Relaxed structures from a DFT study of Ge on As's site at the B core of the 30° Shockley partial in BAs (F-43m)

They can include metastable forms and reference structures, such as a clean host or a free molecule. Learned potentials proposed many of the starting structures, and made any amorphous part.

The defect in the dipole's cell (As287B288Ge, charge -1), relaxed in r2SCAN:
576
Lattice="18.0959 -16.6167 0.8433 17.1672 16.6167 -0.6945 0 0 13.5337" pbc="T T T"
As 10.552 7.953 -0.267
B 12.529 8.638 -0.168
B 24.257 8.638 -0.211
B 14.579 3.106 -0.057
As 14.527 5.178 -0.114
As 20.398 5.177 -0.093
B 16.484 5.866 -0.092
B 22.337 5.875 -0.138
As 16.464 7.938 -0.104
As 22.317 7.936 -0.147
B 18.42 8.624 -0.1
As 12.542 10.722 -0.148
As 18.424 10.696 -0.077
B 14.521 11.399 -0.085
B 20.377 11.382 -0.096
As 18.51 2.412 -0.02
B 20.445 3.109 -0.047
As 14.569 13.475 -0.017
As 20.402 13.454 -0.041
B 16.545 14.166 0.008
As 16.665 -0.352 0.087
B 12.8 0.333 0.077
B 18.594 0.341 0.066
B 22.663 -2.41 0.223
As 10.906 -0.385 0.152
B 10.94 -2.47 0.256
As 24.724 -5.853 0.379
B 9.051 -5.302 0.401
As 9.053 -3.281 0.397
Ge 26.689 -3.012 0.416
As 7.09 -5.937 0.499
B 26.686 -5.126 0.467
B 5.175 -2.474 0.608
As 5.226 -0.371 0.742
B 28.701 -2.376 0.779
B 3.342 0.352 0.828
As 34.772 -0.356 0.971
B 32.856 0.352 1.018
As 3.545 2.436 1.007
B 5.55 3.113 1.082
As 28.861 -0.303 1.164
As 5.594 5.192 1.156
B 29.113 3.185 1.297
As 29.138 5.233 1.323
B 7.58 5.859 1.32
B 25.251 5.912 1.443
B 9.57 8.664 1.395
As 9.649 2.366 1.499
As 27.18 2.517 1.487
As 11.565 5.172 1.495
As 23.321 5.193 1.541
As 13.516 7.946 1.54
As 25.239 7.959 1.451
As 21.436 2.419 1.645
B 11.609 3.093 1.564
B 23.361 3.128 1.582
As 17.47 5.174 1.61
B 13.53 5.868 1.558
B 19.418 5.864 1.599
As 19.396 7.932 1.587
B 15.482 8.63 1.583
B 21.343 8.621 1.557
As 15.493 10.706 1.608
As 21.341 10.683 1.576
B 17.457 11.393 1.626
As 8.094 -0.563 1.748
B 21.535 0.348 1.727
As 15.576 2.412 1.661
B 17.521 3.104 1.659
As 17.498 13.467 1.688
B 19.456 14.162 1.678
B 17.748 -13.473 1.845
As 13.749 -0.361 1.803
As 19.603 -0.35 1.76
As 25.397 -0.304 1.758
B 9.905 0.314 1.809
B 15.679 0.341 1.77
As 15.79 -14.174 1.855
As 17.796 -11.401 1.907
B 19.759 -10.711 1.924
As 19.779 -8.636 1.949
B 15.865 -7.944 1.945
As 15.851 -5.876 1.934
B 17.797 -5.184 1.922
As 11.914 -3.143 1.95
As 17.754 -3.113 1.873
B 13.839 -2.432 1.886
B 19.698 -2.421 1.869
B 13.913 -10.698 1.958
As 13.919 -8.636 1.976
B 21.743 -7.947 1.991
As 21.743 -5.868 1.973
B 11.945 -5.21 1.991
B 23.704 -5.168 2.031
As 23.677 -3.085 1.97
B 25.618 -2.357 2.022
As 25.696 -8.658 2.138
B 10.022 -7.98 2.078
As 10.015 -5.931 2.085
B 8.069 -2.569 2.079
As 27.673 -5.854 2.195
B 6.117 -5.254 2.214
B 27.169 0.565 2.171
As 6.129 -3.202 2.251
B 29.661 -5.191 2.376
As 29.707 -3.108 2.44
B 6.346 0.318 2.411
B 31.709 -2.445 2.532
As 2.383 -0.36 2.502
B 0.465 0.35 2.55
As 31.904 -0.356 2.697
B 30.03 0.354 2.774
As 6.554 2.387 2.767
As 30.081 2.454 2.929
B 28.167 5.923 3.036
B 8.578 3.03 3.093
B 26.207 3.286 3.138
As 8.579 5.14 3.057
As 26.207 5.289 3.132
As 10.554 7.951 3.117
B 10.556 5.854 3.153
B 22.343 5.874 3.245
As 22.321 7.936 3.236
B 12.528 8.639 3.218
B 24.265 8.627 3.172
As 12.541 10.726 3.237
As 12.621 2.402 3.305
As 24.324 2.459 3.28
B 14.574 3.103 3.329
B 20.452 3.107 3.335
As 14.525 5.176 3.27
As 20.403 5.176 3.29
B 16.482 5.865 3.292
As 16.464 7.938 3.278
B 18.421 8.625 3.283
As 18.427 10.697 3.306
B 14.52 11.4 3.304
B 20.382 11.386 3.286
As 20.416 13.458 3.339
B 18.615 0.342 3.445
B 24.362 0.374 3.388
As 18.516 2.413 3.362
As 14.567 13.476 3.374
B 16.541 14.167 3.399
As 18.7 -14.176 3.525
B 20.676 -13.476 3.55
As 16.682 -0.351 3.467
As 22.479 -0.338 3.458
B 12.742 0.333 3.481
B 14.847 -13.463 3.575
As 14.88 -11.395 3.629
As 20.732 -11.403 3.616
B 16.829 -10.705 3.609
As 16.842 -8.635 3.633
B 18.796 -7.945 3.636
As 18.785 -5.874 3.624
B 14.869 -5.189 3.625
B 20.739 -5.184 3.644
As 14.828 -3.121 3.579
As 20.692 -3.112 3.59
B 10.926 -2.458 3.643
B 16.763 -2.423 3.552
B 22.636 -2.41 3.608
As 10.81 -0.393 3.556
B 22.709 -10.721 3.678
As 11.004 -8.651 3.745
As 22.734 -8.637 3.699
B 12.944 -7.95 3.68
As 12.931 -5.889 3.671
B 24.708 -7.948 3.795
As 24.715 -5.85 3.758
B 9.027 -5.238 3.791
B 26.692 -5.132 3.844
As 9.014 -3.171 3.789
As 26.694 -3.023 3.787
As 7.088 -5.933 3.882
B 5.205 -2.478 3.989
B 27.23 0.565 3.996
B 28.734 -2.395 4.129
As 5.341 -0.39 4.1
B 3.413 0.343 4.182
As 34.749 -0.355 4.382
As 28.988 -0.319 4.413
B 32.828 0.351 4.432
As 3.558 2.43 4.382
B 5.557 3.107 4.455
As 5.599 5.19 4.534
B 29.133 3.194 4.646
As 27.213 2.512 4.716
As 29.144 5.238 4.697
B 7.583 5.856 4.701
B 9.567 8.665 4.774
As 9.622 2.356 4.889
As 11.559 5.165 4.881
As 23.318 5.197 4.934
B 13.527 5.863 4.942
B 25.249 5.916 4.856
As 13.516 7.942 4.923
As 25.238 7.962 4.854
B 21.341 8.619 4.94
As 25.524 -0.282 5.009
As 15.58 2.412 5.041
As 21.431 2.421 5.038
B 11.597 3.082 4.95
B 17.523 3.104 5.04
B 23.354 3.132 4.975
As 17.471 5.174 4.992
B 19.418 5.864 4.981
As 19.395 7.931 4.97
B 15.483 8.627 4.966
As 15.496 10.703 4.99
As 21.338 10.68 4.961
B 17.46 11.391 5.008
B 15.689 0.341 5.139
B 21.514 0.348 5.136
As 17.505 13.465 5.068
B 19.464 14.161 5.057
As 15.784 -14.173 5.246
B 17.744 -13.473 5.235
As 13.766 -0.361 5.167
As 19.59 -0.35 5.164
B 9.797 0.301 5.247
As 17.795 -11.4 5.292
B 13.916 -10.694 5.338
B 19.758 -10.709 5.309
As 19.779 -8.633 5.333
B 15.865 -7.943 5.33
As 15.85 -5.876 5.319
B 17.796 -5.184 5.307
As 11.917 -3.144 5.326
As 17.749 -3.114 5.259
As 23.682 -3.08 5.341
B 13.842 -2.432 5.263
B 19.691 -2.422 5.258
As 13.921 -8.634 5.36
B 21.745 -7.945 5.375
As 10.017 -5.933 5.449
As 21.743 -5.865 5.356
B 11.947 -5.211 5.368
B 23.709 -5.165 5.414
B 25.653 -2.349 5.386
As 25.696 -8.658 5.521
B 10.023 -7.981 5.451
B 8.043 -2.562 5.547
As 27.673 -5.849 5.589
B 6.113 -5.26 5.602
As 6.116 -3.21 5.65
B 29.658 -5.186 5.764
As 29.691 -3.1 5.842
B 31.69 -2.435 5.917
As 8.034 -0.558 5.911
As 2.415 -0.361 5.863
B 6.233 0.336 5.852
B 0.497 0.35 5.916
As 31.805 -0.342 6.11
B 29.854 0.382 6.198
As 6.528 2.399 6.162
As 30.03 2.464 6.318
As 8.574 5.142 6.443
B 28.173 5.91 6.418
B 8.567 3.036 6.481
B 26.269 3.116 6.51
As 26.241 5.199 6.509
B 10.553 5.854 6.535
As 10.553 7.952 6.5
B 22.336 5.877 6.63
As 22.317 7.937 6.62
B 12.529 8.637 6.598
B 24.257 8.638 6.556
As 12.544 10.722 6.619
B 24.515 0.379 6.738
As 12.63 2.402 6.684
As 18.509 2.413 6.747
As 24.348 2.439 6.653
B 14.58 3.106 6.71
B 20.444 3.109 6.72
As 14.528 5.178 6.653
As 20.398 5.177 6.674
B 16.484 5.865 6.675
As 16.465 7.937 6.663
B 18.421 8.624 6.667
As 18.425 10.695 6.69
B 14.523 11.398 6.682
B 20.377 11.382 6.671
As 14.57 13.474 6.75
As 20.404 13.454 6.726
As 22.56 -0.338 6.819
B 12.8 0.333 6.844
B 18.593 0.341 6.833
B 16.547 14.167 6.775
As 18.711 -14.176 6.904
B 20.685 -13.478 6.928
B 16.755 -2.424 6.937
As 10.906 -0.386 6.919
As 16.663 -0.352 6.854
B 14.824 -13.471 6.962
As 14.87 -11.399 7.014
As 20.736 -11.404 6.997
B 16.824 -10.708 6.994
As 16.841 -8.636 7.016
B 18.796 -7.945 7.02
As 18.787 -5.872 7.007
B 14.864 -5.19 7.01
B 20.743 -5.182 7.028
As 14.821 -3.121 6.964
As 20.702 -3.107 6.969
B 10.94 -2.471 7.023
B 22.658 -2.409 6.99
B 22.712 -10.724 7.06
As 10.997 -8.651 7.129
As 22.734 -8.639 7.082
B 12.94 -7.953 7.064
As 12.925 -5.89 7.055
As 24.712 -5.851 7.145
B 24.708 -7.949 7.179
B 9.051 -5.301 7.168
B 26.686 -5.129 7.237
As 9.053 -3.281 7.164
As 26.686 -3.016 7.187
As 7.09 -5.936 7.265
B 5.177 -2.474 7.375
B 28.709 -2.377 7.541
As 5.226 -0.371 7.509
B 3.343 0.353 7.595
As 34.773 -0.355 7.739
B 32.856 0.352 7.786
As 3.545 2.436 7.774
B 5.551 3.113 7.849
As 28.854 -0.297 7.924
As 5.595 5.193 7.923
B 29.113 3.184 8.063
As 29.137 5.232 8.09
B 7.581 5.858 8.086
B 25.251 5.912 8.21
As 25.239 7.96 8.218
B 9.568 8.663 8.157
As 9.649 2.366 8.266
As 27.179 2.52 8.254
B 11.609 3.091 8.33
B 23.36 3.129 8.349
As 11.565 5.17 8.261
As 23.321 5.194 8.307
B 13.53 5.867 8.325
As 13.516 7.946 8.307
B 15.483 8.63 8.349
B 21.343 8.621 8.324
As 21.341 10.683 8.343
As 15.576 2.412 8.428
As 21.435 2.42 8.412
B 17.521 3.104 8.426
As 17.47 5.174 8.377
B 19.417 5.864 8.366
As 19.396 7.932 8.355
As 15.493 10.706 8.375
B 17.458 11.393 8.392
B 19.458 14.162 8.444
As 8.094 -0.563 8.515
As 19.601 -0.35 8.527
As 25.397 -0.297 8.52
B 15.678 0.341 8.537
B 21.533 0.348 8.495
As 17.5 13.467 8.453
As 15.79 -14.173 8.622
B 17.748 -13.473 8.612
As 17.752 -3.114 8.639
B 19.695 -2.422 8.636
As 13.749 -0.361 8.57
B 9.905 0.314 8.576
As 17.796 -11.401 8.674
B 13.912 -10.698 8.725
B 19.759 -10.711 8.691
As 13.919 -8.636 8.743
As 19.779 -8.636 8.716
B 15.864 -7.944 8.712
As 15.851 -5.877 8.701
As 21.739 -5.869 8.741
B 17.797 -5.184 8.689
As 11.914 -3.143 8.717
As 23.669 -3.091 8.733
B 13.838 -2.433 8.653
B 10.022 -7.98 8.845
B 21.744 -7.948 8.759
B 11.945 -5.21 8.758
B 23.703 -5.172 8.804
B 8.069 -2.569 8.846
B 25.628 -2.363 8.79
As 25.695 -8.658 8.906
As 10.015 -5.931 8.852
B 27.165 0.569 8.943
As 27.676 -5.851 8.977
B 6.118 -5.254 8.981
As 6.13 -3.201 9.018
B 29.664 -5.192 9.144
As 29.703 -3.112 9.221
B 6.347 0.318 9.178
B 31.709 -2.442 9.294
As 2.383 -0.36 9.269
B 0.465 0.35 9.318
As 31.902 -0.356 9.464
B 30.024 0.347 9.547
As 6.554 2.387 9.534
As 30.078 2.451 9.696
As 8.579 5.14 9.824
B 28.167 5.922 9.803
B 8.577 3.03 9.86
B 26.207 3.285 9.906
As 26.206 5.289 9.899
B 10.556 5.853 9.915
As 10.554 7.949 9.883
B 24.265 8.627 9.939
As 24.324 2.457 10.043
As 14.525 5.176 10.037
B 22.343 5.874 10.012
As 16.464 7.938 10.046
As 22.321 7.935 10.003
B 12.528 8.639 9.983
As 12.54 10.726 10.009
As 12.62 2.402 10.072
As 18.516 2.413 10.129
B 14.574 3.103 10.096
B 20.452 3.107 10.103
As 20.403 5.176 10.057
B 16.482 5.865 10.059
B 18.42 8.625 10.05
As 18.427 10.697 10.073
B 14.52 11.4 10.069
B 20.382 11.386 10.053
As 14.568 13.476 10.14
As 20.416 13.458 10.106
As 16.682 -0.351 10.234
As 22.478 -0.339 10.225
B 12.742 0.333 10.248
B 18.616 0.342 10.212
B 24.361 0.371 10.158
B 16.541 14.166 10.162
As 18.7 -14.176 10.292
B 14.846 -13.465 10.342
B 20.676 -13.476 10.316
As 14.828 -3.121 10.346
B 16.763 -2.423 10.319
As 10.81 -0.393 10.323
As 14.879 -11.397 10.396
As 20.732 -11.403 10.384
B 16.828 -10.706 10.376
B 22.709 -10.721 10.446
As 16.842 -8.635 10.4
B 12.943 -7.95 10.447
B 18.795 -7.946 10.404
As 12.931 -5.889 10.438
As 18.785 -5.874 10.391
B 14.869 -5.189 10.393
B 20.739 -5.184 10.413
As 20.695 -3.112 10.353
B 10.926 -2.458 10.41
B 22.64 -2.411 10.381
As 11.003 -8.651 10.512
As 22.733 -8.637 10.467
As 24.715 -5.851 10.531
B 24.707 -7.949 10.564
As 7.088 -5.933 10.65
B 9.027 -5.238 10.558
B 26.692 -5.134 10.623
As 9.014 -3.171 10.557
As 26.692 -3.026 10.572
B 5.205 -2.478 10.756
B 27.223 0.562 10.768
B 28.732 -2.396 10.907
As 5.341 -0.39 10.867
B 3.413 0.343 10.949
As 34.748 -0.356 11.147
As 3.558 2.429 11.149
As 28.981 -0.322 11.188
B 32.826 0.35 11.2
B 5.557 3.107 11.221
As 5.598 5.189 11.302
B 29.131 3.193 11.414
As 27.211 2.51 11.485
As 29.144 5.237 11.464
B 7.582 5.857 11.467
B 9.57 8.662 11.536
As 11.559 5.166 11.647
B 25.25 5.915 11.623
As 25.238 7.961 11.621
As 9.622 2.357 11.656
B 11.596 3.083 11.716
B 23.355 3.129 11.741
As 23.319 5.194 11.7
B 13.527 5.863 11.708
B 19.418 5.864 11.748
As 13.515 7.943 11.69
As 19.395 7.931 11.737
B 15.483 8.628 11.733
B 21.341 8.619 11.707
As 21.338 10.68 11.728
As 25.516 -0.289 11.771
As 15.58 2.413 11.808
As 21.432 2.419 11.805
B 17.523 3.104 11.808
As 17.471 5.174 11.759
As 15.495 10.703 11.757
B 17.459 11.391 11.774
As 17.503 13.465 11.834
B 19.463 14.161 11.823
As 13.766 -0.36 11.934
As 19.592 -0.35 11.93
B 15.689 0.341 11.906
B 21.516 0.347 11.905
As 15.783 -14.174 12.013
B 17.743 -13.473 12.002
As 17.752 -3.114 12.025
B 13.842 -2.432 12.031
B 19.696 -2.422 12.024
B 9.797 0.302 12.014
As 17.794 -11.401 12.059
B 13.916 -10.695 12.105
B 19.757 -10.709 12.076
As 13.921 -8.634 12.127
As 19.779 -8.634 12.1
B 15.866 -7.943 12.096
B 21.745 -7.944 12.143
As 15.851 -5.876 12.086
As 21.746 -5.863 12.124
B 11.947 -5.211 12.135
B 17.797 -5.184 12.074
As 11.918 -3.144 12.093
As 23.693 -3.073 12.106
B 10.023 -7.981 12.218
As 10.017 -5.933 12.216
B 23.712 -5.161 12.187
B 25.655 -2.342 12.166
As 25.696 -8.659 12.29
B 8.043 -2.562 12.314
As 27.67 -5.856 12.369
B 6.112 -5.26 12.369
As 6.115 -3.21 12.417
B 29.654 -5.183 12.533
As 29.691 -3.095 12.625
As 2.414 -0.361 12.63
B 6.232 0.336 12.619
B 31.692 -2.437 12.679
As 8.034 -0.558 12.678
B 0.496 0.349 12.682
As 31.803 -0.344 12.877
As 6.528 2.399 12.929
B 29.852 0.382 12.971
As 30.029 2.463 13.086
B 8.567 3.036 13.248
As 8.573 5.143 13.21
B 28.173 5.91 13.185
B 26.268 3.116 13.279
As 26.241 5.198 13.276
B 10.553 5.855 13.302
As 24.349 2.436 13.421
B 24.519 0.378 13.507
As 12.63 2.404 13.451
As 22.564 -0.34 13.586
As 18.71 -14.177 13.671
B 14.823 -13.47 13.729
B 20.683 -13.479 13.694
As 14.823 -3.121 13.731
As 20.708 -3.106 13.736
B 16.758 -2.424 13.704
As 14.871 -11.399 13.781
As 20.734 -11.406 13.764
B 16.824 -10.708 13.761
B 22.709 -10.726 13.827
As 16.841 -8.636 13.783
As 22.733 -8.642 13.849
B 12.941 -7.953 13.831
B 18.796 -7.945 13.787
As 12.925 -5.89 13.822
As 18.788 -5.872 13.774
B 14.865 -5.19 13.777
B 20.744 -5.181 13.794
As 10.998 -8.651 13.895
B 24.701 -7.949 13.945
